First-principles data

r²SCAN run on Al3AuTi2 (R-3m) finished: local magnetic moment on Ti = 0.65 Bohr magnetons
r²SCAN run on AuBa3 (P4/mmm) finished: local magnetic moment on Au = -0.04 Bohr magnetons
r²SCAN+rVV10 run on RhCs2Br4F2 (I4/mmm) finished: local magnetic moment on Rh = 0.58 Bohr magnetons, local magnetic moment on F = 0.07 Bohr magnetons
r²SCAN run on KNpO2(NO3)3 (C2/c) finished: local magnetic moment on Np = 0.79 Bohr magnetons
r²SCAN run on V8NbTi3 (R3m) finished: local magnetic moment on Nb = -0.08 Bohr magnetons
r²SCAN run on VAlB (Cmcm) finished: local magnetic moment on V = 0.20 Bohr magnetons
r²SCAN run on PuLiO3 (Pnma) finished: local magnetic moment on Pu = 2.75 Bohr magnetons
r²SCAN run on Fe3Ni6Ir (P21/m) finished: local magnetic moment on Ir = 0.64 Bohr magnetons
r²SCAN+rVV10 run on PuCaRbCl6 (P-31c) finished: local magnetic moment on Pu = 4.71 Bohr magnetons
r²SCAN run on PtAu2F8 (P21/c) finished: local magnetic moment on Pt = 0.07 Bohr magnetons, local magnetic moment on Au = 0.50 Bohr magnetons
r²SCAN run on Au2EuSrP2 (P-3m1) finished: local magnetic moment on Eu = 6.84 Bohr magnetons
r²SCAN run on V2RhPt5 (Pbam) finished: local magnetic moment on V = 1.57 Bohr magnetons, local magnetic moment on Rh = -0.58 Bohr magnetons